optPBE-vdW predicts that NbAgNi4 [F-43m] has a heat of formation of -0.15 eV atom⁻¹. r2SCAN+SOC gives the La-Au-Zn-Sn compound LaAuZn2Sn [I4mm, no. 107] a heat of formation of -0.61 eV atom⁻¹. PBEsol predicts that Ca3BN3 [P4/mmm, no. 123] has a lowest q = 0 optical phonon frequency ν_opt (minus sign if imaginary) of 106.5 cm^-1. BLYP gives B5N2P2As [I-4m2, no. 119] a directionally averaged hole effective mass (harmonic mean) of 0.319 m_e. PBEsol predicts that the Sr-Ni-Mn compound SrNiMn2 [R3m, no. 160] (remark: not the ground state) has a polycrystalline P-wave velocity of 4.086 km s⁻¹, a transverse wave speed c_T in a polycrystalline solid of 2.225 km s⁻¹ and a Debye temperature derived from elastic moduli of 274.6 K. PBEsol predicts that the Cu-Sn compound Cu5Sn [R32, no. 155] has an average DOS within approximately ±0.2 eV of the Fermi level of 0.279 states/eV per atom. rVV10 predicts that MgPb2I6 [C2/m] (-1.5% uniaxial strain along [010]) has an E(ε) − E(0) of 0.680 meV per atom and a uniaxial stress (tension positive) of -0.375 GPa. r2SCAN+rVV10 predicts that Tl3TeBr [C2/m, no. 12] (on the lattice of Tl3TeCl) (remark: without LO-TO splitting) has a highest optical phonon frequency at Γ of 111 cm^-1. r2SCAN predicts that the Ta-Ru-Bi compound TaRuBi [F-43m, no. 216] has a heat of formation of -0.06 eV atom⁻¹. optB88-vdW predicts that RuB (ruthenium monoboride) [P6_3/mmc, no. 194] (remark: doubtful: it includes the strain energy of another functional's geometry) has an E − E(P-6m2) of 62.26 meV per atom. r2SCAN gives the Ba-Pd-Sn compound BaPdSn2 [R-3m, no. 166] a heat of formation of -0.74 eV atom⁻¹. When MgSe (F-43m) is measured, the band gap is 4.05 eV (zinc blende, 300 K). PBEsol predicts that zinc-blende MgSe [F-43m] has a calculated min. direct gap of 2.531 eV. Measurements on GeTe2 (phase not stated) find an optical gap of 0.84 eV (film, annealed at 80 °C, partly crystallised, Tauc plot). LDA predicts that GeTe2 (germanium ditelluride) [Pbcn, no. 60] (+2.25% shear strain between [100] and [001]) has a calculated band-gap energy of 0.00 eV. AM05 predicts that the Sc-Mn-Co-Sn compound Sc2MnCo2Sn [P-3m1, no. 164] has a magnetization M of 0.70 Bohr magnetons per atom. r2SCAN predicts that the W-Co compound WCo [Pmma, no. 51] (+0.75% biaxial strain in the (001) plane) has an atomic volume of 12.9 Å3/atom. PBEsol+D3(BJ) predicts that ordered Mg0.5Zn0.5Te [P-4m2, no. 115] (+2.4% uniaxial strain along [001]) has an E(ε) − E(0) of 1.738 meV per atom and a uniaxial stress (tension positive) of 0.826 GPa.